{"formula": "Mo thermal ALD on Mo(321) with a MoCp2H2–O3–H2 pulsing sequence", "case": "doses: 10 Pa for 2 s then 100 Pa for 10 s then 100 Pa for 10 s, with 5 s purges", "xc": "a mean-field microkinetic model on r2SCAN+rVV10//rev-vdW-DF2 (worse than guessing on published processes)", "remark": "this model missed its lab check; every site acts as a step edge in the model; the precursor already loosens a ligand as it lands; the model has no sink for the precursor's carbon, so any that stays limits growth; saturation is unsure, as dense layers rebuild the surface; self-limited growth, with solid MoO2 favoured", "net growth per cycle of molybdenum at a deposition temperature of 200 °C [atoms/nm²]": 1.6, "net growth per cycle of molybdenum at a deposition temperature of 300 °C [atoms/nm²]": 1.9}